- Ir$_3$Ce (R-3m): r2SCAN theoretical energy gap 0.00 eV; vs experiment: band gap 0 eV (a metal, no gap)
- AlAuNb$_6$ (Pm-3): r2SCAN enthalpy of formation -0.18 eV per atom
- RhHf$_3$Si$_3$ (Cmcm): r2SCAN elastic constant C$_{44}$ 105 GPa, elastic constant C$_{55}$ 140 GPa, elastic constant C$_{66}$ 109 GPa
- UCsS$_3$ (Pm-3m): HSE06 theoretical direct gap E$_g$^dir 1.54 eV
- IrNb$_6$Ti$_{12}$ (R-3): r2SCAN titanium 3d occupation number per atom 2.8, centroid of the occupied Ti 3d PDOS (E$_F$ = 0) -1.23 eV, niobium 4d occupation number per atom 4.5, centroid of the occupied Nb 4d PDOS (E$_F$ = 0) -1.76 eV, iridium 5d occupation number per atom 7.9, centroid of the occupied Ir 5d PDOS (E$_F$ = 0) -3.58 eV
- ZrCu$_2$S$_3$ (C2/m): r²SCAN + SOC r2SCAN+SOC band gap 0.70 eV
- PtNiFe$_4$ (Pmmm): r2SCAN Re(ε) at 633 nm -2.6, imaginary part of the dielectric function at 633 nm 23
- Pt$_4$RhV$_5$ (P4/mmm): r2SCAN elastic shear modulus 129 GPa, Young's modulus 324 GPa, Poisson's coefficient ν 0.26, density 13.4 g/cm³, bulk modulus 223 GPa, elastic anisotropy (universal index) 0.85
- Rh$_4$NbTi$_3$ (Pmma): r2SCAN enthalpy of formation -0.68 eV per atom
- Au$_4$Sc$_3$Si$_4$ (Immm): r2SCAN product of resistivity and electron mean free path along the least favourable axis 68.8 ×10⁻¹⁶ Ω m²
- Zn$_4$Mg$_8$Ca (I4/mmm): r2SCAN interstitial electron count per f.u. 0.60
- MnRb$_2$GeS$_4$ (Fddd): r²SCAN+rVV10 VB1–VB2 splitting in the spin channel of the VBM 0.12 eV
- Ca3AgGa3Ge2 (P-62m): r2SCAN V/N 21.0 Å³ per atom
- Pt$_8$Ni$_2$Nb (C2/m): r2SCAN mean atoms-in-molecules (AIM) charge on Nb 1.75 e, mean atoms-in-molecules (AIM) charge on Ni 0.48 e, mean atoms-in-molecules (AIM) charge on Pt -0.34 e
- SnPtBa$_2$ (P2$_1$/m): HSE06 theoretical energy gap 0.00 eV
- Rb2K3InPb8 (R-3m): r2SCAN nearest-neighbour spacing d(Pb–Pb) 3.05 angstrom, nearest-neighbour In–Pb distance 3.13 angstrom, nearest-neighbour Rb–Pb distance 3.65 angstrom, nearest-neighbour K–Pb distance 3.69 angstrom